Computed values

* rearranged form of bare monoclinic HfO2(001), after replacing 5.7 O per nm² by S, reaction O(surface) + H2S(g) → S(surface) + H2O(g), cell area 1.05 nm²: r2SCAN+rVV10 (remark: not checked against measurements; a rebuilt layer, which a real surface needn't reach) mean energy of reaction for building up this coverage from zero -0.07 eV, average reaction energy from 2.8 per nm² to this coverage 0.13 eV
* H-terminated Si(111) (one H per top Si atom) with 0.9 H per nm² replaced by Cl, reaction H(surface) + 1/2 Cl2(g) → Cl(surface) + 1/2 H2(g), cell area 1.15 nm²: r2SCAN+rVV10 (remark: this method missed its lab check on metals) mean energy of reaction for building up this coverage from zero -1.84 eV
* rearranged configuration of a-SiO₂ with free surface OH after HCl adsorption at 5.5 molecules/nm², reaction HCl(g) → HCl(surface, split or whole), cell area 1.45 nm²: r2SCAN+rVV10 (remark: not checked against measurements; a rebuilt layer, which a real surface needn't reach; its edge-sharing tetrahedra may be unusually reactive; one patch of a glass that a learned potential made) mean energy of reaction for building up this coverage from zero -0.78 eV, average reaction energy from 4.1 per nm² to this coverage -0.49 eV
* initially bare Al(110), after adsorbing 6.7 F per nm², reaction F(g) → F(surface), 0.90 nm² cell: r2SCAN+rVV10 (remark: this method missed its lab check; a rebuilt layer, which a real surface needn't reach) mean energy of reaction for building up this coverage from zero -5.67 eV
* initially unpassivated copper (111) surface with hydrogen adsorbed to an areal density of 1.5 atoms/nm², reaction 1/2 H2(g) → H(surface), cell area 0.66 nm²: RPBE//r2SCAN+rVV10 (remark: r2SCAN+rVV10 missed its lab check) mean energy of reaction for building up this coverage from zero -0.06 eV
* rearranged form of amorphous Si3N4 with F and NH, after replacing 0.9 N per nm² by 3 F each, reaction N(surface) + 3 HF(g) → 3 F(surface) + NH3(g), 1.16 nm² cell: r2SCAN+rVV10 (remark: not checked against measurements; its edge-sharing tetrahedra may be unusually reactive; one patch of a glass that a learned potential made) mean energy of reaction for building up this coverage from zero -4.79 eV
* initially bare Ge(100), with buckled dimers (p(2×2)), after adsorbing 3.1 H per nm², reaction H(g) → H(surface), 1.28 nm² cell: r2SCAN+rVV10 (remark: this method missed its lab check on metals) mean energy of reaction for building up this coverage from zero -2.96 eV
* HF-dosed fluorinated α-Al₂O₃(0001), 15.3 bridging F/nm² before dosing and 4.4 HF/nm² adsorbed, reaction HF(g) → HF(surface, split or whole), cell area 1.37 nm²: HSE06//r2SCAN+rVV10 (remark: not checked against measurements; a rebuilt layer, which a real surface needn't reach) mean energy of reaction for building up this coverage from zero -0.49 eV, average reaction energy from 2.9 per nm² to this coverage -0.53 eV
* wurtzite ZnO(0001) hydroxylated with 5.6 bridging OH per nm², after substitution of 5.5 OH per nm² by Br, reaction OH(surface) + HBr(g) → Br(surface) + H2O(g), cell area 1.08 nm²: r2SCAN+rVV10 (remark: not checked against measurements; the polar slab has an unscreened field) mean energy of reaction for building up this coverage from zero -1.13 eV, average reaction energy from 3.7 per nm² to this coverage -0.82 eV
* initially bare bixbyite-type In₂O₃(111) after O → 2 Br exchange at 3.4 O sites per nm², reaction O(surface) + 2 HBr(g) → 2 Br(surface) + H2O(g), cell area 1.78 nm²: r2SCAN+rVV10 (remark: not checked against measurements; a rebuilt layer, which a real surface needn't reach) mean energy of reaction for building up this coverage from zero -2.63 eV, average reaction energy from 1.7 per nm² to this coverage -1.85 eV
* initially bare amorphous InGaZnO₄ surface after substitution of 2 Br for each of 3.4 O atoms per nm², reaction O(surface) + Br2(g) → 2 Br(surface) + 1/2 O2(g), cell area 1.16 nm²: rev-vdW-DF2//r2SCAN+rVV10 (remark: not checked against measurements; a rebuilt layer, which a real surface needn't reach; one patch of a glass that a learned potential made) mean energy of reaction for building up this coverage from zero -0.99 eV
* TiN(111), with a full layer of O in the places of the next N, after adsorbing 12.9 F per nm², reaction HF(g) → F(surface) + 1/2 H2(g), cell area 0.93 nm²: RPBE//r2SCAN+rVV10 (remark: not checked against measurements; a rebuilt layer, which a real surface needn't reach) mean energy of reaction for building up this coverage from zero -0.56 eV
* Si0.5Ge0.5(100)-(2×1), with one H on each dimer atom, after replacing 4.9 H per nm² by Br, reaction H(surface) + HBr(g) → Br(surface) + H2(g), 1.23 nm² cell: rev-vdW-DF2//r2SCAN+rVV10 (remark: r2SCAN+rVV10 missed its lab check on metals; one random arrangement of the alloy) mean energy of reaction for building up this coverage from zero -0.87 eV, average reaction energy from 3.3 per nm² to this coverage -0.77 eV
* initially uncovered monoclinic-phase ZrO₂ (-111) facet following adsorption of 0.8 HBr per square nanometre, reaction HBr(g) → HBr(surface, split or whole), cell area 1.33 nm²: (RPA+rSE)@PBEsol//r2SCAN+rVV10 (remark: not checked against measurements; rSE may overbind here) mean energy of reaction for building up this coverage from zero -2.11 eV
* initially unpassivated ruthenium (0001) surface with chlorine adsorbed to an areal density of 7.9 atoms/nm², reaction HCl(g) → Cl(surface) + 1/2 H2(g), cell area 0.76 nm²: RPBE//r2SCAN+rVV10 (remark: r2SCAN+rVV10 missed its lab check) mean energy of reaction for building up this coverage from zero -0.76 eV
* initially bare Mo(100), after adsorbing 15.2 F per nm², reaction 1/2 F2(g) → F(surface), 0.79 nm² cell: rev-vdW-DF2//r2SCAN+rVV10 (remark: r2SCAN+rVV10 missed its lab check; r2SCAN+rVV10's magnetism here may be an artefact) mean energy of reaction for building up this coverage from zero -3.96 eV, average reaction energy from 10.1 per nm² to this coverage -3.32 eV